Computed values

formula; symmetry; case; theory; result
NaSbSe2; No. 15; gap: HSE06, wavelength: 589, thickness: 500; r2SCAN with spin-orbit coupling, by independent particles and with the shift to HSE06's gap, at long wavelengths; "static refractive index (independent-particle approximation with spin-orbit coupling) 3.23; Δn(ω→0) (IPA+SOC) 0.428"
Sc2(CN2)3; R32; -; DFT-r2SCAN; atomic volume 13.6 A^3/atom
Li2SnGeO4; No. 121; -; DFT-r2SCAN; computed band gap Eg 2.31 eV
Ce2CoRh3; No. 166; -; DFT-PBE; net magnetic moment μ 0.00 μB per atom
Na2UO4; No. 65; -; DFT-HSE06; computed direct gap Eg^dir 4.01 eV
Na3LiTi2O6; C2/m; -; DFT-HSE06; formation energy per atom -2.58 eV per atom
BaB2C6; Fmm2; -; PBEsol, harmonic; "lowest non-acoustic phonon frequency at Γ using the PBEsol functional (negative values denote imaginary modes) 31 cm-1; highest Γ-point phonon frequency without LO-TO splitting (PBEsol) 1375 cm-1; lowest cell-doubling zone-boundary phonon frequency from PBEsol (imaginary frequencies given as negative) -4 cm-1; highest phonon frequency calculated with PBEsol 1409 cm-1"
KCuAl2Se4; No. 40; -; r2SCAN+rVV10, averaged at 300 K; direction-averaged hole mass 0.80 m0